First-principles data

Crystal, Symmetry, System, Functional, Result
corundum-type In₂O₃, R3̄c, under biaxial strain of -1.5% in the (112̄0) plane, PET-OMAD-S+D3(BJ) (machine-learned potential), "energy relative to the unstrained cell 4.273 meV/atom; mean in-plane stress, positive in tension -3.735 GPa"
cubic AlW₃, Pm3̄n, -, rSCAN, density of states within about 0.2 eV of the Fermi level 0.391 states/eV per atom